Computed values

ordered Ga$_{1.5}$Al$_{0.5}$O$_{3}$ (R3, No. 146), neutral Al on the Ga site (site 3 of 3), 40-atom cell, chemical potentials of the pure elements | PW91 (remark: doubtful: it includes the strain energy of another functional's geometry) | defect formation energy: -2.90 eV
gold copper aluminum oxide AuCuAl$_{2}$O$_{4}$ (P$\bar{6}$m2, No. 187), neutral O vacancy (next to 3 Al and 1 Cu), 32-atom cell, chemical potentials of the pure elements | PBEsol+D3 | defect formation energy: 5.86 eV